| Compound | Space group | Case | Functional | Density of states N(E) averaged over approximately EF ± 0.4 eV [states/eV per atom] | DOS spin polarization near EF [%] | Maximum site-projected spin moment [μ_B] |
|---|---|---|---|---|---|---|
| FeIr₆Pt | P4/mmm | point defect v_Fe⁰, 32-atom cell | GGA-PBEsol | 1.190 | 10.01 | 2.252 |